r2SCAN+rVV10 shifted to the HSE06 gap gives SrCaI4 [P2/m] a refractive index at long wavelengths of 1.90, an electronic permittivity of 3.60, a refractive index at 589 nm of 1.95, a birefringence at long wavelengths of 0.018, a birefringence at 589 nm of 0.020 and a Abbe number of 25. r2SCAN+rVV10 shifted to the HSE06 gap predicts that C7H5N3OS [P2_1/c, No. 14] has a refractive index at long wavelengths of 1.89, an electronic permittivity of 3.59, a refractive index at 589 nm of 1.99, a birefringence at long wavelengths of 0.628, a birefringence at 589 nm of 0.761 and a Abbe number of 11. r2SCAN+rVV10 shifted to the HSE06 gap gives antifluorite K2ReBr6 a refractive index at long wavelengths of 1.99, an electronic permittivity of 3.97, a refractive index at 589 nm of 2.10, an onset of direct absorption at 1 per μm of 3.03 eV, a computed onset above band gap of 0.52 eV and an onset of direct absorption at 10 per μm of 3.07 eV. r2SCAN shifted to the HSE06 gap+SOC gives Ba5SnBi2 [Pnma] a refractive index at long wavelengths of 3.78, an electronic permittivity of 14.3, a refractive index at 589 nm of 3.10, a birefringence at long wavelengths of 0.252, a birefringence at 589 nm of 0.441 and an onset of direct absorption at 1 per μm of 0.64 eV. r2SCAN+U shifted to the HSE06 gap gives La2NiCoO6 [R-3, No. 148] a refractive index at long wavelengths of 2.91, an electronic permittivity of 8.48, a refractive index at 589 nm of 3.21, a birefringence at long wavelengths of 0.028, a birefringence at 589 nm of 0.166 and an onset of direct absorption at 1 per μm of 1.91 eV. r2SCAN+U shifted to the HSE06 gap gives Ba2CuZnMn2F14 [C2/c, No. 15] a refractive index at long wavelengths of 1.58, an electronic permittivity of 2.50, a refractive index at 589 nm of 1.60, a birefringence at long wavelengths of 0.035, a birefringence at 589 nm of 0.034 and a Abbe number of 41. r2SCAN shifted to the HSE06 gap gives Tl2U3TiO12 [R-3m, No. 166] a refractive index at long wavelengths of 2.11, an electronic permittivity of 4.44, a refractive index at 589 nm of 2.18, a birefringence at long wavelengths of 0.039, a birefringence at 589 nm of 0.033 and a Abbe number of 20. r2SCAN shifted to the HSE06 gap gives Sr6N3BrF2 [P-3m1] a refractive index at long wavelengths of 2.08, an electronic permittivity of 4.34, a refractive index at 589 nm of 2.22, a birefringence at long wavelengths of 0.024, a birefringence at 589 nm of 0.013 and an onset of direct absorption at 1 per μm of 2.77 eV. r2SCAN shifted to the HSE06 gap predicts that Fr3AgF4 [Immm, No. 71] has a refractive index at long wavelengths of 1.62, an electronic permittivity of 2.64, a refractive index at 589 nm of 1.64, a birefringence at long wavelengths of 0.018, a birefringence at 589 nm of 0.019 and a Abbe number of 54. r2SCAN shifted to the HSE06 gap gives Ba7Sr5Mo4N16 [P21] a refractive index at long wavelengths of 2.33, an electronic permittivity of 5.42, a refractive index at 589 nm of 2.46, a birefringence at long wavelengths of 0.032, a birefringence at 589 nm of 0.039 and a Abbe number of 12. r2SCAN shifted to the HSE06 gap+SOC gives Na3H2At [I4/mmm, No. 139] a refractive index at long wavelengths of 1.88, an electronic permittivity of 3.54, a refractive index at 589 nm of 1.96, a birefringence at long wavelengths of 0.003, a birefringence at 589 nm of 0.008 and a Abbe number of 15. r2SCAN shifted to the HSE06 gap gives NaNbO2F2 [P21/c] a refractive index at long wavelengths of 1.81, an electronic permittivity of 3.29, a refractive index at 589 nm of 1.85, a birefringence at long wavelengths of 0.183, a birefringence at 589 nm of 0.205 and a Abbe number of 28. r2SCAN shifted to the HSE06 gap gives Li2IrAgH6 [P-3m1] a refractive index at long wavelengths of 1.98, an electronic permittivity of 3.93, a refractive index at 589 nm of 2.04, a birefringence at long wavelengths of 0.151, a birefringence at 589 nm of 0.169 and a Abbe number of 24. r2SCAN shifted to the HSE06 gap+SOC gives NaBa2NpO6 [Fm-3m, No. 225] a refractive index at long wavelengths of 1.98, an electronic permittivity of 3.92, a refractive index at 589 nm of 2.03, a Abbe number of 21, an onset of direct absorption at 1 per μm of 2.98 eV and a computed onset above band gap of 0.19 eV. r2SCAN shifted to the HSE06 gap predicts that BaSF [C2/m, No. 12] has a refractive index at long wavelengths of 1.91, an electronic permittivity of 3.64, a refractive index at 589 nm of 1.95, a birefringence at long wavelengths of 0.179, a birefringence at 589 nm of 0.198 and a Abbe number of 28. r2SCAN+rVV10 shifted to the HSE06 gap gives RbMgAlCl6 [P-31c, No. 163] a refractive index at long wavelengths of 1.63, an electronic permittivity of 2.67, a refractive index at 589 nm of 1.65, a birefringence at long wavelengths of 0.004, a birefringence at 589 nm of 0.004 and a Abbe number of 52.